lead(II) zirconate (Pm-3m), at the lattice parameters of PbTiO3
functional: PBE
bulk modulus: 301 GPa
experiment: PbZrO3 (orthorhombic (I), Pbam): bulk modulus 154 GPa (Birch-Murnaghan fit with K' fixed at 4, high-pressure X-ray diffraction)